Calculated properties

Crystal  System  Functional  Remark  Result
alpha-cristobalite SiO₂ (101) surface carrying 4.9 × 10¹⁴ single silanols/cm²  band of the bend of OH bonded to Si (mixed with the Si-O stretch of OH bonded to Si; the higher in wavenumber of 2 such; one mode per cell) at the reacting site before the step O-HfCl3* + N2H4 → O-HfCl2(NHNH2)* + HCl (earlier: HfCl4 binds at O-H and loses Cl as HCl), cell area 1.6 nm²  PBEsol  such values missed their lab check in r2SCAN+rVV10  harmonic vibrational wavenumber ν̃ 906 1/cm
Si(NHSiH₃)₃-NH₂ + HO₂⁻ (O-O intact) in aqueous solution, Si-N bond cleavage (silicon nitride cluster model)  3 extra explicit H2O, [etchant] = 1 M, associative pathway  ωB97M-V/C-PCM//B3LYP-D4  this method missed its lab check; in ωB97M-V/SMD it lies below a neighboring minimum, so is no barrier from that side  free energy of the third transition state (Si-N bond breaking) with respect to the isolated reactants at 25 °C 12.0 kJ mol⁻¹